Simulation summary

tetragonal CdPbSe2 (space group #99), under 2 GPa pressure / rVV10 / near-Fermi-level density of states (DOS, window half-width ≈ 0.2 eV) 0.201 states/eV per atom / Fermi-surface average of vF 4.779 10⁵ m/s
MoC (space group P63/mmc) / GGA-PBEsol / near-Fermi-level density of states (DOS, window half-width ≈ 0.2 eV) 0.374 states/eV per atom / Fermi-surface average of vF 4.292 10⁵ m/s
tetragonal TiWAl2 (space group #123) / PW91 (remark: doubtful) / near-Fermi-level density of states (DOS, window half-width ≈ 0.2 eV) 0.738 states/eV per atom / Fermi-surface average of vF 3.095 10⁵ m/s
Mn6ZnSnC2 (space group P4/mmm), +3.6% uniaxial strain along [100] / GGA-PBEsol / near-Fermi-level density of states (DOS, window half-width ≈ 0.2 eV) 0.890 states/eV per atom / DOS spin polarization near EF -33.35 % / maximum atom-resolved spin moment 1.705 Bohr magnetons / energy difference ΔE with respect to the unstrained lattice 15.66 meV atom⁻¹ / tension-positive uniaxial stress 11.44 GPa
hexagonal Pd2AuNiGe2 (space group #187), constrained to the Pd2CoNiGe2 lattice / optB86b-vdW / near-Fermi-level density of states (DOS, window half-width ≈ 0.2 eV) 0.403 states/eV per atom
tetragonal SiSn (space group #119), under 4 GPa pressure / LDA / near-Fermi-level density of states (DOS, window half-width ≈ 0.2 eV) 0.397 states/eV per atom / Fermi-surface average of vF 12.51 10⁵ m/s
orthorhombic CoAgB2 (space group #38) / GGA-PBE / near-Fermi-level density of states (DOS, window half-width ≈ 0.2 eV) 0.412 states/eV per atom / Fermi-surface average of vF 2.880 10⁵ m/s
tetragonal LaTi2Ga2Sb (space group #99), under 2 GPa pressure / GGA-PBE (remark: doubtful) / near-Fermi-level density of states (DOS, window half-width ≈ 0.2 eV) 0.857 states/eV per atom
WSi (space group P-6m2) / PBEsol+SOC / near-Fermi-level density of states (DOS, window half-width ≈ 0.2 eV) 0.327 states/eV per atom / Fermi-surface average of vF 4.545 10⁵ m/s
A15 trimolybdenum silicide / SCAN (remark: doubtful) / near-Fermi-level density of states (DOS, window half-width ≈ 0.2 eV) 0.412 states/eV per atom
tetragonal Cd2SSe (space group #123), Pmm2 starting configuration / TPSS (remark: doubtful) / near-Fermi-level density of states (DOS, window half-width ≈ 0.2 eV) 0.054 states/eV per atom
tetragonal Ca2TiRuO6 (space group #123) / r²SCAN+rVV10 / near-Fermi-level density of states (DOS, window half-width ≈ 0.2 eV) 0.154 states/eV per atom / DOS spin polarization near EF -91.40 %
hexagonal RuTiCN (space group #186), under 2 GPa pressure / r²SCAN / near-Fermi-level density of states (DOS, window half-width ≈ 0.2 eV) 0.418 states/eV per atom
orthorhombic LiNi3Cu3Sn (space group #38) / r²SCAN / near-Fermi-level density of states (DOS, window half-width ≈ 0.2 eV) 0.480 states/eV per atom
Re2S3Se, freestanding sheet / GGA-PBEsol / near-Fermi-level density of states (DOS, window half-width ≈ 0.2 eV) 0.241 states/eV per atom
tetragonal WO2Cl (space group #123) / LDA / near-Fermi-level density of states (DOS, window half-width ≈ 0.2 eV) 0.332 states/eV per atom / Fermi-surface average of vF 6.465 10⁵ m/s
orthorhombic PdCoPt3Ni3 (space group #25) / PW91 / near-Fermi-level density of states (DOS, window half-width ≈ 0.2 eV) 1.373 states/eV per atom / DOS spin polarization near EF -59.34 % / maximum atom-resolved spin moment 1.987 Bohr magnetons
rhombohedral Ti2VTa2C5 (space group #166), (0001)-plane biaxial strain: +0.75% / GGA-PBE (remark: doubtful: the k-mesh, or the interpolation on it, may be too coarse) / near-Fermi-level density of states (DOS, window half-width ≈ 0.2 eV) 0.356 states/eV per atom
trigonal WRuN2 (space group #156), under 10 GPa pressure / rSCAN / near-Fermi-level density of states (DOS, window half-width ≈ 0.2 eV) 0.555 states/eV per atom
orthorhombic MoGeSi (space group #63), under biaxial strain of +2% in the (010) plane, other dimensions fixed / GGA-PBE (remark: doubtful) / near-Fermi-level density of states (DOS, window half-width ≈ 0.2 eV) 0.140 states/eV per atom
rhombohedral TaNb3VN5 (space group #160), under 6 GPa pressure / r²SCAN / near-Fermi-level density of states (DOS, window half-width ≈ 0.2 eV) 0.518 states/eV per atom
tetragonal Ca2FeSnO6 (space group #123), constrained to the Sr2FeSnO6 lattice / GGA-PBEsol (remark: doubtful) / near-Fermi-level density of states (DOS, window half-width ≈ 0.2 eV) 0.107 states/eV per atom / DOS spin polarization near EF -15.10 %
orthorhombic InFeNP (space group #25), (001)-plane biaxial strain: +1.5% / r²SCAN / near-Fermi-level density of states (DOS, window half-width ≈ 0.2 eV) 0.497 states/eV per atom / Fermi-surface average of vF 3.942 10⁵ m/s
NaCl-type lanthanum monoxide / AM05 / near-Fermi-level density of states (DOS, window half-width ≈ 0.2 eV) 0.489 states/eV per atom / Fermi-surface average of vF 7.161 10⁵ m/s / G_VRH 69.70 GPa / E_VRH 178.8 GPa / stiffness matrix element C11 274.2 GPa / stiffness matrix element C12 68.49 GPa
rhombohedral Au4Li (space group #166), (0001)-plane biaxial strain: -1.5% / GGA-PBEsol / near-Fermi-level density of states (DOS, window half-width ≈ 0.2 eV) 0.276 states/eV per atom
monoclinic W4FeNiB4 (space group #12), (100)-plane biaxial strain: -3% / GGA-PBE / near-Fermi-level density of states (DOS, window half-width ≈ 0.2 eV) 0.374 states/eV per atom
trigonal NbWS2Se2 (space group #156) / GGA-PBE / near-Fermi-level density of states (DOS, window half-width ≈ 0.2 eV) 0.463 states/eV per atom
monoclinic NbWMo2 (space group #6), (001)-plane biaxial strain: -1.5% / GGA-PBEsol / near-Fermi-level density of states (DOS, window half-width ≈ 0.2 eV) 0.439 states/eV per atom
tetragonal SbTe4 (space group #124) / LDA (remark: doubtful) / near-Fermi-level density of states (DOS, window half-width ≈ 0.2 eV) 0.430 states/eV per atom
hcp iridium (space group #194) / optB88-vdW / near-Fermi-level density of states (DOS, window half-width ≈ 0.2 eV) 1.259 states/eV per atom
orthorhombic Ta3CN2 (space group #38), (010)-plane biaxial strain: +1.5% / GGA-PBE (remark: doubtful: the average over energy may be far from the value at the Fermi level itself, and can even change the other way) / near-Fermi-level density of states (DOS, window half-width ≈ 0.2 eV) 0.220 states/eV per atom
Be3PbS2Se2 (space group R3m) / GGA-PBEsol / near-Fermi-level density of states (DOS, window half-width ≈ 0.2 eV) 0.165 states/eV per atom